| compound | system | theory | remark | reaction energy of the ligand's uptake [eV] |
|---|---|---|---|---|
| α-AlF3(01-12) decorated with a single added AlF3 unit | reaction Al* + PEt3(g) → Al(PEt3)* at the added Al atom (originally bonded to 5 F), periodic surface cell, 1.92 nm² in area | ωB97M-V//r²SCAN+rVV10 | not checked against measurements; a state may be metastable | -1.13 |
| fluorinated monoclinic HfO2(-111), with 18.3 F per nm² | reaction Hf(acac)* + F* + Hacac(g) → Hf(acac)2* + HF(g) at a top Hf atom (originally bonded to 6 F; already out on the surface, 6.3 Å from its lattice site), in a rebuilt form of the surface, 1.31 nm² cell | HSE06-D3(BJ)//r²SCAN+rVV10 | not checked against measurements; the surface has many rebuilt forms, and lower ones may exist; the surface is metastable, as it has a lower form | -0.82 |